## Ca2PuZrN4 (calcium plutonium zirconium nitride) [P2/m]
r2SCAN results
average volume per atom: 14.2 Å³/atom

## Na-Pd-Au-In compound Na2PdAuIn4 [Amm2]
r2SCAN results
plasma frequency ωp: 4.85 eV
r.m.s. Fermi speed: 7.52 ×10⁵ m/s
λ × ρ0: 16.7 ×10⁻¹⁶ Ω m²
ħω_p,min: 3.99 eV
maximum plasma frequency: 5.27 eV
ρλ along the most favorable axis: 14.5 ×10⁻¹⁶ Ω m²

## ordered BeTe0.5Se0.5 [I-42d]
r2SCAN results
mh* (ab plane): 0.60 m_0
effective mass of holes in the c direction: 0.55 m_0

## Mg-Ti-Zn compound MgTiZn6 [P4/mmm]
r2SCAN results
EFG Vzz (Mg): -0.14 ×10²¹ V/m²
EFG asymmetry parameter η at the Mg site: 0.00
magnitude of CQ(Mg): 0.690 MHz
max. NQR freq. (Mg): 0.207 MHz
EFG Vzz (Ti): -0.17 ×10²¹ V/m²
EFG asymmetry parameter η at the Ti site: 0.00